α-cristobalite SiO2(101) with OSiMe3 and OH coverages of 2.4 and 2.4 nm⁻², O atom (in O4Ru; bonded to Ru; accepting an H bond from O; one of 2 alike) of reacted RuO4 (turned into CH3O4Ru (with CH3 from the slab, on Si)), adsorbed at a surface density of 0.61 × 10¹⁴ per cm² by PBEsol ΔSCF on r²SCAN+rVV10 geometries (remark: its lab check passed, but had no case like this; one of several forms of this termination; other products may be lower; less sure, as electrons probably drifted into a level that the hole pulls down) → O 1s XPS binding energy referred to the vacuum level of the surface before adsorption and calibrated to a single measured peak 536.91 eV, O 1s binding energy shift relative to the substrate peak -0.31 eV
Si–O cleavage reaction of Si(OH)3-OH with HF2⁻ (solvent: water), 3 additional explicit water molecules, 1 M etchant, associative mechanism by ωB97M-V/SMD//B3LYP-D4 (remark: this method missed its lab check; the change with temperature is unreliable) → overall free-energy barrier ΔG‡ (80 °C, largest climb from the reactants or any earlier minimum) 60.1 kJ/mol, decadic logarithm of the Eyring–Polanyi rate per bond in s⁻¹ at 80 °C with etchant at 1 mol dm⁻³ 4.0
the reaction Al(C2H5)3* + TiI4* → Al(C2H5)3I* + TiI3* on Al-terminated γ-TiAl(110) by harmonic transition-state theory on optB88-vdW//rev-vdW-DF2 (remark: the same calculation in rev-vdW-DF2 missed its lab check on barriers; only an estimate, as no saddle converged) → lg(k_rev/s⁻¹) at 300 °C, site-normalised, unit coverages 1.1
zinc-blende GeSi, vacant Si site, an ordered alloy, charge -2, spin 1, about C3v symmetry, nucleus: Si with 4 Ge at 2.40 Å, 6.2 Å from the atom with the most spin, mean of 3 alike by HSE06 (remark: the ground state is unsure; the isotropic part lacks core polarization) → smallest-magnitude principal value of the ²⁹Si hyperfine tensor -3.20 MHz, median-magnitude eigenvalue of A(²⁹Si) -3.40 MHz, ²⁹Si principal hyperfine coupling constant of largest magnitude -5.32 MHz
elementary step CH3CH* → CH3C* + H* at the Al/Sc-terminated (111) surface of Al3Sc by RPBE//rev-vdW-DF2 → intrinsic activation energy of the surface step, from the adsorbed reactant 1.28 eV
non-crystalline HfSiO4, reaction Hf-O + NH3 → Hf-NH2 + H-O of one molecule with one Hf-O bond, for one 2.07 Å Hf–O linkage taken as typical, its attacked Hf having 6 bonds to O and its outgoing O having 1 to Si and 2 to Hf, at 100° and 141° to the linkage by r²SCAN on r²SCAN+rVV10 geometries (remark: the same calculation in r2SCAN+rVV10 missed its lab check on reaction energies; a learned potential made the glass; other bonds change too; the search is unsure in glasses with a metal; the attacked bond doesn't fully break) → energy change on reaction, starting from the free gas and the gas-free glass (negative when favoured) 0.86 eV
Mo in Im-3m, #229, N adatom on the (110) surface, unreconstructed, with the step along [1-11], on the vicinal (5 4 -1) surface with terraces 11.5 Å wide, one N per 8.1 Å of step, with N at the step, bonded to 1 Mo of the terrace, 2 Mo of the step's foot and 1 Mo of the step's edge by PBEsol (remark: not checked against measurements; on a coarse k-mesh; may be a saddle) → relative energy (lowest-energy step site set to zero) 0.19 eV
amorphous HfO2 with 6.7 OH per nm², reaction HfCl4 → HfCl3* + Cl* at a full inhibitor layer of ethanol (bound by EtOH + OH* → C2H5O* + H2O; 5.9 per nm²), less one molecule per cell,, 1.19 nm² cell by r²SCAN+rVV10 (remark: one patch of a glass that a learned potential made) → reacting Hf-O distance at the transition state (shorter of two) 2.14 Å, larger reactive Hf-O separation at the transition state 2.22 Å, reacting Cl-Hf distance at the transition state (shorter of two) 2.56 Å, larger reactive Cl-Hf separation at the transition state 3.15 Å